Calculated properties

| formula | space group | system | theory | workfunction [eV] |
|---|---|---|---|---|
| Ni₂Pd₅Sb | I4/mmm | (001) surface | r2SCAN meta-GGA | 4.56 |
| Co₂NiGa₃ | P3̄m1 | (101̄0) surface | r2SCAN meta-GGA | 4.67 |